First-principles data

We ran PBEsol on TiTa2MoAl8 in Imm2, No. 44 and found that its ρ_calc is 6.437 g/cm3, its ⟨dNN⟩ is 2.680 angstrom, its lattice parameter a is 3.871 angstrom, its b-axis lattice constant is 3.949 angstrom, its c is 24.35 angstrom and its mean distance between the molybdenum site and the 12 closest atoms is 2.810 angstrom.
When PbSi4C4Sn in P3m1 is calculated with PBEsol, the density of states N(E) averaged over approximately EF ± 0.2 eV is 0.183 states/eV per atom.